Relaxed structures from a DFT study of these cases:
- tetrakis(dimethylamido)hafnium adsorbed on a full inhibitor layer of phenol (bound by phenol → C6H5O* + ½ H2; 2.7 per nm²) on bare W(110)
- the reaction Hf(NMe2)4 → C8H23HfN4* + H* (by C-H scission; Hf(NMe2)4 = tetrakis(dimethylamido)hafnium) at a full inhibitor layer of phenol (bound by phenol → C6H5O* + ½ H2; 2.7 per nm²) on bare W(110)
- the reaction Hf(NMe2)4 → Hf(NMe2)3* + NMe2* (Hf(NMe2)4 = tetrakis(dimethylamido)hafnium) at a full inhibitor layer of phenol (bound by phenol → C6H5O* + ½ H2; 2.7 per nm²) on bare W(110)
- the reaction [C6H5O]* + Hf(NMe2)4 → NMe2* + [C6H5O]Hf(NMe2)3* (Hf(NMe2)4 = tetrakis(dimethylamido)hafnium) at a full inhibitor layer of phenol (bound by phenol → C6H5O* + ½ H2; 2.7 per nm²) on bare W(110)
- tetrakis(dimethylamido)hafnium adsorbed on a full inhibitor layer of phenol (bound by phenol → C6H5O* + ½ H2; 2.7 per nm²), less one molecule per cell, on bare W(110)
- the reaction Hf(NMe2)4 → C8H23HfN4* + H* (by C-H scission; Hf(NMe2)4 = tetrakis(dimethylamido)hafnium) at a full inhibitor layer of phenol (bound by phenol → C6H5O* + ½ H2; 2.7 per nm²), less one molecule per cell, on bare W(110)

They can include metastable forms and reference structures, such as a clean host or a free molecule. Learned potentials proposed many of the starting structures, and made any amorphous part.

A slab (C32H44HfN4O4W84), relaxed in r2SCAN+rVV10 with the first 42 atoms held:
169
Lattice="12.9382 0 0 -5.9863 11.47 0 0 0 30" pbc="T T F"
W 3.862 0.273 6
W 11.586 0.819 6
W 6.373 1.365 6
W 1.159 1.912 6
W 8.883 2.458 6
W 3.669 3.004 6
W -1.545 3.55 6
W 6.179 4.096 6
W 0.965 4.643 6
W 8.69 5.189 6
W 3.476 5.735 6
W -1.738 6.281 6
W 5.986 6.827 6
W 0.772 7.374 6
W 8.497 7.92 6
W 3.283 8.466 6
W -1.931 9.012 6
W 5.793 9.558 6
W 0.579 10.104 6
W -4.635 10.651 6
W 3.09 11.197 6
W 0 0 8.235
W 7.724 0.546 8.235
W 2.51 1.092 8.235
W 10.235 1.639 8.235
W 5.021 2.185 8.235
W -0.193 2.731 8.235
W 7.531 3.277 8.235
W 2.317 3.823 8.235
W 10.042 4.37 8.235
W 4.828 4.916 8.235
W -0.386 5.462 8.235
W 7.338 6.008 8.235
W 2.124 6.554 8.235
W -3.09 7.101 8.235
W 4.635 7.647 8.235
W -0.579 8.193 8.235
W 7.145 8.739 8.235
W 1.931 9.285 8.235
W -3.283 9.832 8.235
W 4.441 10.378 8.235
W -0.772 10.924 8.235
W 0.764 7.4 10.447
W 3.268 8.468 10.446
W 0.581 10.116 10.44
W 3.854 0.267 10.488
W 11.586 0.812 10.461
W 6.386 1.368 10.483
W 1.149 1.911 10.455
W 8.896 2.469 10.463
W 3.659 3.022 10.48
W -1.551 3.517 10.46
W 6.175 4.093 10.487
W 0.974 4.664 10.474
W 8.681 5.17 10.478
W 3.492 5.75 10.471
W -1.736 6.259 10.455
W 5.978 6.803 10.454
W 8.493 7.929 10.477
W -1.928 9.015 10.491
W 5.795 9.55 10.472
W -4.622 10.666 10.472
W 3.097 11.211 10.489
W 7.738 0.563 12.595
W -0.194 2.712 12.574
W 2.294 3.822 12.593
W -0.416 5.468 12.594
W -0.559 8.191 12.58
W 7.183 8.745 12.594
W 4.484 10.357 12.618
W 6.943 11.447 12.632
W 2.506 1.105 12.719
W 5.022 2.23 12.731
W 10.043 4.363 12.687
W 7.35 6.009 12.671
W 2.059 6.552 12.704
W -3.056 7.117 12.729
W 4.629 7.671 12.66
W 1.944 9.267 12.703
W -0.752 10.937 12.7
W 10.269 1.607 12.8
W 7.519 3.262 12.764
W 4.767 4.962 12.789
W -3.277 9.823 12.798
C 3.895 8.963 14.616
C 3.797 6.481 14.696
H -0.088 0.677 14.76
C 5.652 0.778 14.797
O 10.317 1.481 14.786
C 3.525 2.066 14.816
O 7.589 3.351 14.796
C 8.282 4.492 14.751
O 4.419 5.271 14.772
C -2.486 5.666 14.791
C 8.327 6.961 14.785
C 4.584 7.686 14.833
C 1.705 7.854 14.833
O -3.203 9.922 14.837
C -2.507 11.064 14.772
C 2.756 0.847 14.899
C 4.971 2.063 14.896
C 9.722 4.428 14.867
C 7.553 5.744 14.854
C 2.34 6.542 14.859
C -3.158 6.951 14.892
C 2.447 9.087 14.856
C -1.059 11 14.888
H 4.482 9.828 14.951
H 6.693 0.784 15.125
H -1.445 5.648 15.126
H 7.85 7.885 15.119
H 3.046 2.982 15.154
H 0.685 7.872 15.215
H 10.143 3.552 15.341
H 6.588 5.715 15.35
H 5.48 2.887 15.381
H 0.775 3.44 15.423
H 1.851 5.754 15.423
H 5.53 7.651 15.359
H -2.676 7.78 15.397
H -0.633 10.156 15.42
C 12.2 0.162 15.491
H 1.836 0.841 15.468
H 2.101 9.894 15.493
C 10.886 0.639 15.651
H -0.788 3.387 16.25
H -5.182 10.335 16.217
C 0.292 3.352 16.419
C 6.742 10.692 16.373
C 10.14 0.192 16.749
H 0.539 2.35 16.807
H 2.775 4.462 16.812
H 9.134 0.577 16.875
N 0.706 4.394 17.329
H 8.627 5.275 17.281
H 0.696 9.147 17.346
C 5.971 10.215 17.426
H 9.657 3.094 17.577
H 1.722 7.727 17.586
C 4.685 10.719 17.618
C 2.114 4.291 17.674
H -3.456 6.73 17.788
C 0.943 8.337 18.05
H 2.356 3.296 18.078
C 9.273 5.694 18.064
H 6.373 9.471 18.102
N -2.443 4.934 18.196
H -1.708 9.047 18.284
C 10.216 3.527 18.42
H 2.379 5.031 18.436
N -0.212 7.538 18.379
H 4.084 10.365 18.448
H 11.141 2.948 18.516
Hf -0.522 5.536 18.502
H 1.367 8.814 18.948
H 8.688 5.697 18.998
C -1.262 8.331 18.991
H 9.623 3.36 19.332
H -2.075 7.689 19.356
H -0.89 8.902 19.855
H 0.039 2.994 19.993
N 0.066 5.061 20.399
C 0.203 3.684 20.827
H 0.268 7.012 21.141
H 1.212 3.485 21.22
C 0.366 5.978 21.476
H -0.512 3.422 21.622
H 1.393 5.843 21.85
H -0.307 5.836 22.336

A slab (C32H44HfN4O4W84), relaxed in r2SCAN+rVV10 with the first 42 atoms held:
169
Lattice="12.9382 0 0 -5.9863 11.47 0 0 0 30" pbc="T T F"
W 3.862 0.273 6
W 11.586 0.819 6
W 6.373 1.365 6
W 1.159 1.912 6
W 8.883 2.458 6
W 3.669 3.004 6
W -1.545 3.55 6
W 6.179 4.096 6
W 0.965 4.643 6
W 8.69 5.189 6
W 3.476 5.735 6
W -1.738 6.281 6
W 5.986 6.827 6
W 0.772 7.374 6
W 8.497 7.92 6
W 3.283 8.466 6
W -1.931 9.012 6
W 5.793 9.558 6
W 0.579 10.104 6
W -4.635 10.651 6
W 3.09 11.197 6
W 0 0 8.235
W 7.724 0.546 8.235
W 2.51 1.092 8.235
W 10.235 1.639 8.235
W 5.021 2.185 8.235
W -0.193 2.731 8.235
W 7.531 3.277 8.235
W 2.317 3.823 8.235
W 10.042 4.37 8.235
W 4.828 4.916 8.235
W -0.386 5.462 8.235
W 7.338 6.008 8.235
W 2.124 6.554 8.235
W -3.09 7.101 8.235
W 4.635 7.647 8.235
W -0.579 8.193 8.235
W 7.145 8.739 8.235
W 1.931 9.285 8.235
W -3.283 9.832 8.235
W 4.441 10.378 8.235
W -0.772 10.924 8.235
W -1.733 6.26 10.449
W 5.975 6.804 10.45
W 0.766 7.396 10.448
W 0.583 10.114 10.443
W 3.859 0.27 10.485
W 11.586 0.82 10.47
W 6.388 1.367 10.48
W 1.148 1.912 10.467
W 8.894 2.464 10.468
W 3.656 3.019 10.483
W -1.539 3.53 10.466
W 6.177 4.093 10.486
W 0.967 4.647 10.486
W 8.678 5.175 10.472
W 3.491 5.748 10.473
W 8.492 7.933 10.471
W 3.269 8.465 10.452
W -1.927 9.018 10.483
W 5.79 9.551 10.467
W -4.615 10.67 10.468
W 3.086 11.193 10.479
W 7.756 0.571 12.613
W 10.228 1.598 12.645
W 2.268 3.806 12.601
W -0.43 5.457 12.607
W -0.558 8.187 12.571
W 7.183 8.735 12.59
W 4.471 10.37 12.647
W 6.97 11.397 12.612
W 2.53 1.109 12.733
W 5.037 2.237 12.722
W -0.226 2.723 12.679
W 10.014 4.415 12.666
W 7.335 6.009 12.664
W 2.054 6.542 12.706
W -3.061 7.131 12.715
W 4.629 7.678 12.657
W 1.944 9.264 12.712
W -0.742 10.932 12.697
W 7.541 3.265 12.775
W 4.774 4.966 12.79
W -3.255 9.833 12.795
O 11.466 2.069 14.384
H 0.531 0.373 14.549
C 3.869 8.979 14.619
C 3.818 6.491 14.698
C 5.721 0.765 14.757
C 3.614 2.083 14.812
O 7.631 3.352 14.813
C 8.302 4.505 14.765
O 4.451 5.287 14.769
C -2.487 5.719 14.761
C 8.301 6.973 14.765
C 4.584 7.711 14.828
O -3.172 9.949 14.83
C -2.45 11.079 14.762
C 2.826 0.874 14.9
C 5.057 2.062 14.883
C 9.74 4.47 14.86
C 7.55 5.744 14.854
C 2.364 6.524 14.864
C -3.183 6.994 14.869
C 1.705 7.821 14.858
C 2.42 9.07 14.873
C -1.006 10.996 14.881
H 4.432 9.859 14.965
H 6.766 0.757 15.082
H -1.443 5.728 15.088
H 7.808 7.89 15.096
C 12.572 0.095 15.161
C 11.526 1.021 15.239
H 3.151 3.007 15.157
H 0.683 7.816 15.23
H 10.218 3.605 15.301
H 6.585 5.704 15.347
H 5.539 7.695 15.337
H 5.58 2.873 15.373
H 1.915 5.702 15.416
H -2.72 7.83 15.377
H -0.58 10.15 15.406
H 2.054 9.878 15.5
H 1.968 0.879 15.562
H 0.907 3.034 15.714
H 7.6 9.933 16.102
C 6.732 10.581 16.143
C 10.543 0.874 16.224
H 9.701 1.558 16.237
H -0.283 4.208 16.271
C 0.399 3.426 16.615
H -1.148 8.427 16.759
H -0.207 2.602 17.024
C 5.785 10.468 17.149
C 4.692 11.34 17.173
H 4.989 6.618 17.25
H 2.895 2.521 17.394
H -2.235 6.244 17.41
H 0.485 8.762 17.358
N 1.322 3.943 17.594
C -0.46 8.27 17.605
H 3.556 8.661 17.699
H 4.39 5.053 17.796
N -0.256 6.867 17.875
H 5.89 9.707 17.913
H 3.942 11.24 17.95
C 2.191 2.916 18.14
C 4.474 6.106 18.074
C -1.507 6.215 18.233
N 3.168 6.676 18.324
H 1.61 2.067 18.531
H -1.343 5.155 18.469
Hf 1.367 5.773 18.481
H -0.902 8.798 18.466
C 3.224 8.097 18.584
H 2.235 8.485 18.864
H 2.784 3.318 18.969
H 5.12 6.18 18.963
H -1.978 6.678 19.113
H 3.909 8.338 19.413
H -0.202 3.799 20.147
N 1.177 5.352 20.473
C 0.264 4.346 20.972
H 2.567 6.763 21.164
H 0.786 3.604 21.597
H -0.539 4.779 21.589
C 1.872 6.015 21.554
H 2.455 5.303 22.159
H 1.177 6.524 22.24

A slab (C32H44HfN4O4W84), relaxed in r2SCAN+rVV10 with the first 42 atoms held:
169
Lattice="12.9382 0 0 -5.9863 11.47 0 0 0 30" pbc="T T F"
W 3.862 0.273 6
W 11.586 0.819 6
W 6.373 1.365 6
W 1.159 1.912 6
W 8.883 2.458 6
W 3.669 3.004 6
W -1.545 3.55 6
W 6.179 4.096 6
W 0.965 4.643 6
W 8.69 5.189 6
W 3.476 5.735 6
W -1.738 6.281 6
W 5.986 6.827 6
W 0.772 7.374 6
W 8.497 7.92 6
W 3.283 8.466 6
W -1.931 9.012 6
W 5.793 9.558 6
W 0.579 10.104 6
W -4.635 10.651 6
W 3.09 11.197 6
W 0 0 8.235
W 7.724 0.546 8.235
W 2.51 1.092 8.235
W 10.235 1.639 8.235
W 5.021 2.185 8.235
W -0.193 2.731 8.235
W 7.531 3.277 8.235
W 2.317 3.823 8.235
W 10.042 4.37 8.235
W 4.828 4.916 8.235
W -0.386 5.462 8.235
W 7.338 6.008 8.235
W 2.124 6.554 8.235
W -3.09 7.101 8.235
W 4.635 7.647 8.235
W -0.579 8.193 8.235
W 7.145 8.739 8.235
W 1.931 9.285 8.235
W -3.283 9.832 8.235
W 4.441 10.378 8.235
W -0.772 10.924 8.235
W 0.765 7.401 10.448
W 3.27 8.471 10.446
W 0.583 10.117 10.441
W 3.854 0.267 10.485
W 11.589 0.813 10.461
W 6.386 1.369 10.482
W 1.151 1.914 10.455
W 8.897 2.468 10.468
W 3.663 3.021 10.472
W -1.552 3.515 10.465
W 6.173 4.093 10.489
W 0.972 4.665 10.472
W 8.682 5.17 10.479
W 3.492 5.752 10.47
W -1.739 6.262 10.452
W 5.979 6.805 10.457
W 8.493 7.927 10.479
W -1.927 9.013 10.491
W 5.796 9.548 10.471
W -4.623 10.664 10.469
W 3.097 11.212 10.492
W 7.731 0.57 12.594
W -0.203 2.697 12.596
W 2.3 3.845 12.597
W -0.394 5.472 12.601
W -0.549 8.185 12.581
W 7.189 8.748 12.598
W 4.495 10.368 12.616
W 6.957 11.449 12.615
W 2.506 1.09 12.712
W 5.008 2.234 12.726
W 10.033 4.362 12.688
W 7.343 6.011 12.668
W 2.074 6.574 12.705
W -3.048 7.111 12.726
W 4.63 7.676 12.667
W 1.948 9.277 12.708
W -0.75 10.938 12.692
W 10.275 1.606 12.82
W 7.51 3.265 12.763
W 4.757 4.966 12.794
W -3.271 9.818 12.799
H 0.6 4.032 13.695
C 3.887 8.983 14.616
C 3.792 6.499 14.695
C 5.659 0.788 14.775
O 10.243 1.48 14.819
C 3.52 2.052 14.774
O 7.564 3.36 14.804
C 8.248 4.506 14.75
O 4.408 5.285 14.79
C -2.524 5.685 14.799
C 8.289 6.977 14.762
C 4.579 7.706 14.839
C 1.694 7.874 14.808
O -3.18 9.906 14.847
C -2.49 11.05 14.769
H -0.198 0.615 14.918
C 2.758 0.825 14.887
C 4.969 2.07 14.884
C 9.69 4.442 14.864
C 7.52 5.756 14.857
C 2.333 6.558 14.855
C -3.195 6.969 14.89
C 2.438 9.111 14.859
H 4.477 9.851 14.942
C -1.042 11.006 14.88
H 6.702 0.802 15.101
H 3.038 2.975 15.086
H -1.478 5.678 15.116
H 7.809 7.906 15.087
H 0.667 7.889 15.175
H 10.097 3.562 15.342
H 6.547 5.728 15.336
H 5.46 2.892 15.392
H 1.849 5.765 15.417
H 5.52 7.673 15.375
H -2.717 7.807 15.383
H -0.596 10.16 15.387
H 1.85 0.786 15.478
H 2.091 9.91 15.509
H 0.72 2.466 15.647
C 12.086 0.217 15.702
C 10.755 0.668 15.742
H -0.901 3.367 15.84
C 0.14 3.249 16.123
H -5.332 10.443 16.573
C 6.582 10.796 16.653
C 9.936 0.23 16.792
H 8.912 0.586 16.824
H 2.711 4.382 16.868
H -0.264 9.029 17.035
N 0.644 3.975 17.089
H 8.797 5.629 17.23
H 2.317 2.694 17.251
H 9.215 3.205 17.356
C 2.046 3.734 17.448
H 1.827 7.877 17.39
H -1.789 8.324 17.569
C 5.75 10.344 17.672
C 4.438 10.81 17.739
C -0.746 8.476 17.849
H 10.698 2.609 18.093
N 10.464 4.703 18.149
C 9.427 5.721 18.123
H -3.073 6.725 18.105
N -0.07 7.217 18.081
C 9.913 3.363 18.189
Hf -0.568 5.284 18.339
C 1.364 7.412 18.268
H 1.877 6.452 18.426
H 6.118 9.638 18.406
H 2.186 3.946 18.508
H 3.782 10.465 18.531
H -0.715 9.12 18.739
H 8.784 5.656 19.011
H 9.367 3.174 19.124
H 1.576 8.041 19.145
H -0.849 2.833 19.866
N 0.111 4.692 20.146
C -0.264 3.371 20.617
H 0.624 2.762 20.837
H 1.161 6.398 20.778
C 0.926 5.389 21.117
H 1.872 4.86 21.304
H -0.869 3.421 21.533
H 0.407 5.474 22.083

A slab (C32H44HfN4O4W84), relaxed in r2SCAN+rVV10 with the first 42 atoms held:
169
Lattice="12.9382 0 0 -5.9863 11.47 0 0 0 30" pbc="T T F"
W 3.862 0.273 6
W 11.586 0.819 6
W 6.373 1.365 6
W 1.159 1.912 6
W 8.883 2.458 6
W 3.669 3.004 6
W -1.545 3.55 6
W 6.179 4.096 6
W 0.965 4.643 6
W 8.69 5.189 6
W 3.476 5.735 6
W -1.738 6.281 6
W 5.986 6.827 6
W 0.772 7.374 6
W 8.497 7.92 6
W 3.283 8.466 6
W -1.931 9.012 6
W 5.793 9.558 6
W 0.579 10.104 6
W -4.635 10.651 6
W 3.09 11.197 6
W 0 0 8.235
W 7.724 0.546 8.235
W 2.51 1.092 8.235
W 10.235 1.639 8.235
W 5.021 2.185 8.235
W -0.193 2.731 8.235
W 7.531 3.277 8.235
W 2.317 3.823 8.235
W 10.042 4.37 8.235
W 4.828 4.916 8.235
W -0.386 5.462 8.235
W 7.338 6.008 8.235
W 2.124 6.554 8.235
W -3.09 7.101 8.235
W 4.635 7.647 8.235
W -0.579 8.193 8.235
W 7.145 8.739 8.235
W 1.931 9.285 8.235
W -3.283 9.832 8.235
W 4.441 10.378 8.235
W -0.772 10.924 8.235
W 0.764 7.401 10.447
W 3.27 8.471 10.445
W 0.582 10.117 10.44
W 3.854 0.267 10.486
W 11.589 0.813 10.462
W 6.385 1.369 10.481
W 1.151 1.914 10.456
W 8.898 2.468 10.468
W 3.663 3.02 10.473
W -1.552 3.515 10.466
W 6.173 4.093 10.488
W 0.972 4.665 10.471
W 8.683 5.17 10.479
W 3.493 5.752 10.469
W -1.739 6.262 10.452
W 5.979 6.805 10.457
W 8.494 7.927 10.48
W -1.928 9.013 10.492
W 5.796 9.548 10.471
W -4.623 10.664 10.47
W 3.097 11.212 10.491
W 7.733 0.57 12.592
W -0.203 2.698 12.598
W 2.301 3.844 12.596
W -0.395 5.471 12.601
W -0.549 8.184 12.58
W 7.19 8.747 12.599
W 4.495 10.367 12.617
W 6.958 11.448 12.616
W 2.506 1.09 12.715
W 5.009 2.233 12.726
W 10.034 4.362 12.688
W 7.342 6.011 12.666
W 2.074 6.576 12.701
W -3.048 7.11 12.728
W 4.631 7.678 12.667
W 1.948 9.278 12.702
W -0.748 10.937 12.694
W 10.275 1.607 12.821
W 7.511 3.265 12.762
W 4.754 4.965 12.793
W -3.269 9.818 12.802
H 0.601 4.04 13.692
C 3.896 8.981 14.615
C 8.243 4.503 14.747
C 3.789 6.499 14.694
C 5.663 0.791 14.775
O 10.25 1.488 14.825
C 3.521 2.048 14.784
O 7.562 3.356 14.801
O 4.4 5.283 14.79
C -2.532 5.685 14.813
C 2.329 6.565 14.849
C 8.28 6.974 14.763
C 4.581 7.702 14.84
C 1.696 7.883 14.797
C 2.446 9.116 14.849
O -3.171 9.901 14.85
C -2.481 11.045 14.771
H -0.197 0.602 14.922
C 2.764 0.818 14.892
C 4.969 2.07 14.886
C 9.685 4.442 14.866
C 7.513 5.752 14.854
C -3.204 6.966 14.896
H 4.488 9.847 14.944
C -1.033 11.004 14.882
H 6.707 0.809 15.098
H 3.038 2.969 15.097
H -1.486 5.678 15.128
H 7.798 7.901 15.088
H 0.67 7.902 15.166
H 10.095 3.556 15.329
H 6.538 5.721 15.328
H 5.46 2.894 15.391
H 1.838 5.776 15.409
H 5.524 7.663 15.372
H -2.728 7.809 15.38
H -0.582 10.166 15.398
H 1.856 0.773 15.483
H 2.1 9.918 15.494
H 0.787 2.472 15.611
C 12.079 0.195 15.695
C 10.753 0.662 15.741
H -0.892 3.25 15.828
C 0.156 3.2 16.107
H -5.357 10.386 16.547
C 6.562 10.75 16.631
C 9.93 0.223 16.789
H 8.91 0.591 16.824
H 2.654 4.436 16.799
H -0.619 8.747 16.922
N 0.61 3.944 17.082
H 8.603 5.316 17.218
H 2.354 2.769 17.323
H 9.589 3.058 17.328
C 2.026 3.804 17.436
H 1.716 8.163 17.359
C 5.723 10.295 17.644
H -1.904 7.848 17.717
C 4.42 10.782 17.721
C -0.879 8.206 17.841
C 9.172 5.576 18.118
H 9.381 6.646 18.078
N 0.036 7.105 18.083
H 11.067 2.792 18.249
C 10.134 3.375 18.225
N 10.396 4.808 18.205
C 1.407 7.562 18.222
H 2.1 6.717 18.276
Hf -0.592 5.216 18.374
H 6.081 9.569 18.364
H 2.174 4.101 18.475
H 3.759 10.435 18.509
H -0.87 8.931 18.666
H 8.53 5.388 18.99
H 9.542 3.079 19.103
H 1.541 8.173 19.127
N 0.008 4.59 20.206
H 1.748 5.785 20.235
H -1.628 3.322 20.597
C 1.203 5.079 20.865
C -0.718 3.683 21.075
H 1.887 4.255 21.118
H -0.105 2.809 21.339
H 0.959 5.599 21.802
H -1.004 4.178 22.014

A slab (C32H44HfN4O4W84), relaxed in r2SCAN+rVV10 with the first 42 atoms held:
169
Lattice="12.9382 0 0 -5.9863 11.47 0 0 0 30" pbc="T T F"
W 3.862 0.273 6
W 11.586 0.819 6
W 6.373 1.365 6
W 1.159 1.912 6
W 8.883 2.458 6
W 3.669 3.004 6
W -1.545 3.55 6
W 6.179 4.096 6
W 0.965 4.643 6
W 8.69 5.189 6
W 3.476 5.735 6
W -1.738 6.281 6
W 5.986 6.827 6
W 0.772 7.374 6
W 8.497 7.92 6
W 3.283 8.466 6
W -1.931 9.012 6
W 5.793 9.558 6
W 0.579 10.104 6
W -4.635 10.651 6
W 3.09 11.197 6
W 0 0 8.235
W 7.724 0.546 8.235
W 2.51 1.092 8.235
W 10.235 1.639 8.235
W 5.021 2.185 8.235
W -0.193 2.731 8.235
W 7.531 3.277 8.235
W 2.317 3.823 8.235
W 10.042 4.37 8.235
W 4.828 4.916 8.235
W -0.386 5.462 8.235
W 7.338 6.008 8.235
W 2.124 6.554 8.235
W -3.09 7.101 8.235
W 4.635 7.647 8.235
W -0.579 8.193 8.235
W 7.145 8.739 8.235
W 1.931 9.285 8.235
W -3.283 9.832 8.235
W 4.441 10.378 8.235
W -0.772 10.924 8.235
W -1.751 6.264 10.432
W 5.97 6.818 10.438
W 0.768 7.39 10.441
W 3.279 8.465 10.448
W 0.598 10.111 10.429
W 3.858 0.274 10.484
W 11.597 0.837 10.478
W 6.393 1.365 10.478
W 1.159 1.926 10.494
W 8.895 2.469 10.471
W 3.653 3.004 10.476
W -1.544 3.536 10.482
W 6.162 4.089 10.49
W 0.972 4.631 10.499
W 8.675 5.172 10.472
W 3.481 5.727 10.481
W 8.487 7.932 10.47
W -1.928 9.015 10.474
W 5.793 9.553 10.464
W -4.62 10.672 10.472
W 3.095 11.203 10.476
W 7.748 0.591 12.622
W -0.429 5.472 12.551
W 7.294 6.01 12.622
W -0.549 8.181 12.563
W 7.191 8.729 12.607
W 4.486 10.408 12.623
W -5.944 11.415 12.613
W 2.567 1.074 12.736
W 10.236 1.61 12.661
W 5.031 2.228 12.709
W 2.205 3.841 12.736
W 9.981 4.437 12.693
W 4.736 4.928 12.712
W 2.102 6.554 12.71
W -3.061 7.127 12.698
W 4.641 7.677 12.665
W 1.96 9.27 12.683
W -0.707 10.885 12.652
W -0.203 2.703 12.8
W 7.516 3.274 12.78
W -3.229 9.806 12.779
H 0.046 5.679 14.445
O 11.357 2.042 14.452
N 0.834 3.633 14.543
C 3.809 9.087 14.548
C 5.906 0.597 14.635
C 8.058 7.091 14.575
H 0.403 0.27 14.704
C 3.778 6.633 14.681
C -2.246 10.917 14.717
C 3.786 1.905 14.818
C 5.226 1.891 14.829
O 7.543 3.436 14.82
C 8.17 4.61 14.751
C 7.377 5.822 14.785
C 2.327 6.641 14.841
C 4.557 7.846 14.825
C 1.648 7.935 14.77
C 2.365 9.187 14.832
O -3.019 9.831 14.806
H 4.366 9.992 14.85
C -0.815 10.827 14.846
C 3.01 0.689 14.872
C 9.605 4.623 14.902
C -2.733 5.924 14.938
C -3.448 7.141 14.865
H 7.516 8.008 14.869
H 6.964 0.603 14.951
C 0.019 4.722 15.047
O 4.392 5.4 14.982
H 0.621 7.927 15.143
H 3.338 2.814 15.199
H 6.391 5.776 15.222
C 12.432 0.066 15.309
C 11.385 0.999 15.314
H -0.975 4.349 15.266
H -1.738 6.033 15.329
H -3.031 8.014 15.343
H -0.37 9.97 15.335
H 5.747 2.67 15.365
H 10.06 3.78 15.413
H 5.46 7.869 15.429
H 1.354 1.855 15.543
H 1.95 5.871 15.496
H 2.01 9.986 15.476
H 2.228 0.563 15.612
C 1.007 2.841 15.765
H 0.416 5.13 15.993
C 10.348 0.863 16.244
H 9.519 1.563 16.203
H 0.054 2.748 16.299
H 7.342 9.851 16.276
C 6.494 10.528 16.272
H 1.706 3.349 16.444
H 7.287 7.383 16.835
Hf 4.619 5.272 17.069
C 5.471 10.406 17.204
C 4.405 11.308 17.179
H 3.104 7.606 17.34
H 4.82 1.413 17.368
H 7.039 2.401 17.436
H 3.396 2.428 17.565
H 1.429 7.154 17.643
N 5.235 3.461 17.687
C 4.422 2.281 17.911
H 7.235 4.095 17.9
C 7.134 7.173 17.888
H 5.493 9.609 17.938
H 3.597 11.207 17.894
N 2.836 5.599 17.975
C 2.46 7.005 17.994
C 6.62 3.206 18.055
N 5.897 6.461 18.113
H 8.005 6.595 18.238
H 7.147 8.127 18.434
H 0.956 4.846 18.575
H 2.332 3.781 18.899
C 2.014 4.824 18.875
H 4.389 2.026 18.98
H 2.536 7.423 19.009
H 6.702 2.905 19.109
C 5.652 6.349 19.548
H 4.748 5.771 19.758
H 2.066 5.216 19.902
H 5.531 7.339 20.01
H 6.492 5.849 20.053
